Calculated properties

clean Ru(0001), tetrakis(dimethylamido)hafnium adsorbed on a full inhibitor layer of 1-hexene (bound by BuCHCH2 → C6H11* + ½ H2; 4.4 per nm²), surface cell area 1.57 nm²; transition-state theory on optB88-vdW//r2SCAN+rVV10 (remark: not checked against measurements; with estimated vibrations); decadic logarithm of the molecular desorption rate constant in s⁻¹ at 150 °C: 9.0; decadic logarithm of the molecular desorption rate constant in s⁻¹ at 250 °C: 10.9; decadic logarithm of the molecular desorption rate constant in s⁻¹ at 350 °C: 12.2
amorphous HfO2 with 6.7 OH per nm², trichloro(cyclopentadienyl)hafnium adsorbed on a full inhibitor layer of acetylacetone (enol) (bound by Hacac + OH* → C5H7O2* + H2O; 3.3 per nm²), 1.19 nm² cell; transition-state theory on optB88-vdW//r2SCAN+rVV10 (remark: not checked against measurements; one patch of a glass that a learned potential made; with estimated vibrations); decadic logarithm of the molecular desorption rate constant in s⁻¹ at 150 °C: 9.8; decadic logarithm of the molecular desorption rate constant in s⁻¹ at 250 °C: 11.4; decadic logarithm of the molecular desorption rate constant in s⁻¹ at 350 °C: 12.4
bare TiN(100), reaction [C6H6N]* + Ru(chd)(CO)3 → [C6H6N]Ru(chd)(CO)2* + CO (Ru(chd)(CO)3 = tricarbonyl(1,3-cyclohexadiene)ruthenium) at a full inhibitor layer of aniline (bound by aniline → C6H6N* + ½ H2; 4.5 per nm²), 1.78 nm² cell, gas at 10 Pa; transition-state theory on r2SCAN+rVV10 (remark: not checked against measurements; from a constrained structure, not a true saddle; the final products' energy is unknown; with estimated vibrations); log10 of the site-normalised net rate (s⁻¹) at 150 °C, parallel reactions not considered: -54.0; log10 of the site-normalised net rate (s⁻¹) at 250 °C, parallel reactions not considered: -44.2; log10 of the site-normalised net rate (s⁻¹) at 350 °C, parallel reactions not considered: -37.5
clean Cu(100), reaction Ru(EtCp)2 → C14H17Ru* + H* (by C-H scission; Ru(EtCp)2 = bis(ethylcyclopentadienyl)ruthenium), 1.01 nm² surface unit cell, gas-phase pressure of 10 Pa; transition-state theory on rev-vdW-DF2//r2SCAN+rVV10 (remark: this method missed its lab check on sticking probabilities); log10 k_r (reverse reaction, k_r in s⁻¹) at 250 °C: 4.6; log10 of the reaction probability at 250 °C: -6.3
a-SiO₂ (4.1 OH/nm²), reaction O-[C3H9Si]* + Mo(MeCp)(CO)2(NO) → O-Mo(CO)2(NO)* + [C3H9Si]MeCp (Mo(MeCp)(CO)2(NO) = dicarbonyl(methylcyclopentadienyl)(nitrosyl)molybdenum) at a full inhibitor layer of (dimethylamino)trimethylsilane (bound by SiMe3(NMe2) + H* → SiC3H9* + C2H7N; 2.8 per nm²), less one molecule per cell,, surface cell area 1.45 nm²; r2SCAN+rVV10 (remark: not checked against measurements; one patch of a glass that a learned potential made; the slab has a lower form); reaction energy from the separated reactants to the adsorbed products: 2.35 eV; ΔE_rxn (separated reactants → separated products): 2.57 eV
bare Cu(111) versus amorphous SiO2 with 4.1 OH per nm², initial uptake of Co(CO)3(NO) with no inhibitor, precursor at 10 Pa; transition-state theory on r2SCAN+rVV10 (no better than guessing on published processes) (remark: this method missed its lab check on sticking probabilities; first steps on ideal surfaces, not a film's selectivity; one patch of a glass that a learned potential made; the limits are for a further step that takes 1 s or no time; the slab has a lower form; this approach missed its lab check on selectivity); lower limit of log10 of the uptake-rate ratio Cu(111)/SiO₂ at 250 °C: 11.2; lower limit of log10 of the uptake-rate ratio Cu(111)/SiO₂ at 350 °C: 8.7; upper bound for the uptake rate on Cu(111) relative to that on SiO₂, as log10, at 250 °C: 12.6; upper bound for the uptake rate on Cu(111) relative to that on SiO₂, as log10, at 350 °C: 11.0
clean W(110), MoF6 adsorbed on a full inhibitor layer of butanal (bound by butanal → C4H7O* + ½ H2; 4.0 per nm²), less one molecule per cell,, surface cell area 1.48 nm²; r2SCAN+rVV10 (remark: not checked against measurements); molecular ΔE_ads (negative for binding): -3.48 eV
distorted cubic TaN(100), bare, reaction Hf(NMe2)4 → C8H23HfN4* + H* (by C-H scission, on the surface's metal atoms; Hf(NMe2)4 = tetrakis(dimethylamido)hafnium), 1.54 nm² surface unit cell, gas-phase pressure of 10 Pa; transition-state theory on rev-vdW-DF2//r2SCAN+rVV10 (remark: this method missed its lab check on sticking probabilities; a structure isn't fully relaxed; assumes that the H is carried off; includes a rearrangement of the surface; its electronic state is in doubt; the ideal slab's distortion is peculiar to this cell); log10 of the site-normalised net rate (s⁻¹) at 150 °C, parallel reactions not considered: 4.1; log10 of the site-normalised net rate (s⁻¹) at 250 °C, parallel reactions not considered: 4.1; log10 of the site-normalised net rate (s⁻¹) at 350 °C, parallel reactions not considered: 4.0; log10 of the site-normalised net rate (s⁻¹) at 450 °C, parallel reactions not considered: 4.0
Ge(100)-(2×1):H with one H per dimer atom, reaction Ge-H* + HfCl4 → Ge-Cl* + HfHCl3, 1.28 nm² surface unit cell, gas-phase pressure of 10 Pa; transition-state theory on optB88-vdW//r2SCAN+rVV10 (remark: not checked against measurements); Arrhenius activation energy for product desorption into the gas phase at 250 °C: 0.68 eV; decadic logarithm of the rate constant for release of the gaseous product from the surface in s⁻¹ at 250 °C: 10.9
clean Ta(110), reaction Hf(NMe2)4 → C8H23HfN4* + H* (by C-H scission; Hf(NMe2)4 = tetrakis(dimethylamido)hafnium), 1.23 nm² surface unit cell, gas-phase pressure of 10 Pa; transition-state theory on rev-vdW-DF2//r2SCAN+rVV10 (remark: this method missed its lab check on sticking probabilities); Arrhenius parameter E_a for the rate constant from the adsorbed state at 250 °C: 0.28 eV; log10 of the rate constant from the adsorbed state in s⁻¹ at 250 °C: 9.9; log10 k_r (reverse reaction, k_r in s⁻¹) at 250 °C: -3.8; log10 of the reaction probability at 250 °C: 0.0
β-Si3N4(0001) with 6.0 OH and 6.0 NH per nm², carrying the product of O-H* + Mo(NtBu)2(NMe2)2 → O-Mo(NtBu)2(NMe2)* + HNMe2, reaction Mo(NtBu)2(NMe2)* + H2 → MoH(NtBu)2* + HNMe2, 1.50 nm² surface unit cell, gas-phase pressure of 10 Pa; transition-state theory on ωB97M-V//r2SCAN+rVV10 (remark: not checked against measurements; the adsorbed and transition states count from slightly different forms of the surface; the precursor's own reaction is doubtful; the reference surface relaxed to a lower form; the slab has a lower form); log10 of the site-normalised net rate (s⁻¹) at 150 °C, parallel reactions not considered: -15.6; log10 of the site-normalised net rate (s⁻¹) at 250 °C, parallel reactions not considered: -12.1; log10 of the site-normalised net rate (s⁻¹) at 350 °C, parallel reactions not considered: -9.8; log10 of the site-normalised net rate (s⁻¹) at 450 °C, parallel reactions not considered: -8.1
Si(100)-(2×1), with one H on each dimer atom, reaction MoOCl4 → MoOCl3* + Cl* (opening one of the surface's Si-Si bonds), 1.18 nm² cell, gas at 10 Pa; transition-state theory on r2SCAN+rVV10 (remark: this method missed its lab check on sticking probabilities; a higher saddle may lie on the way; a spin crossing wasn't calculated; an electron probably moves on adsorption; an unconfirmed saddle; from a constrained structure, not a true saddle; its electronic state is in doubt; the path was followed in a higher electronic state); log10 of the site-normalised net rate (s⁻¹) at 150 °C, parallel reactions not considered: -2.9; log10 of the site-normalised net rate (s⁻¹) at 250 °C, parallel reactions not considered: -2.3; log10 of the site-normalised net rate (s⁻¹) at 350 °C, parallel reactions not considered: -1.8; log10 of the site-normalised net rate (s⁻¹) at 450 °C, parallel reactions not considered: -1.6